Calculated properties

1. amorphous In-Ga-Zn oxide (In:Ga:Zn = 4:2:3), O atom (neighbours Ga at 1.84 Å (which has 4 O), Zn at 1.91 Å (4 O), In at 2.16 Å (5 O); 3.35 Å from the defect) at interstitial H (charge -1; as H on metal; nearest metals In at 1.8 Å, Zn at 2.3 Å, In at 2.8 Å, Zn at 3.0 Å and Zn at 3.1 Å): HSE06 on r2SCAN geometries (remark: such values missed their lab check; a learned potential made the glass; usually not the lowest form at this charge) quadrupole coupling C_Q of ¹⁷O -3.40 MHz, field-gradient asymmetry η 0.55
2. amorphous In-Ga-Zn oxide (In:Ga:Zn = 4:1:1), O atom (bonded to 1 In and 2 Ga; 3.46 Å from the defect) at an O vacancy (charge +2; the missing O was bonded to 3 In and 1 Zn; nearest metals In at 2.3 Å, In at 2.4 Å, In at 2.4 Å, Zn at 2.7 Å and Ga at 3.6 Å): HSE06 on r2SCAN geometries (remark: such values missed their lab check; a learned potential made the glass; includes a lasting rearrangement of the glass) quadrupole coupling C_Q of ¹⁷O 5.37 MHz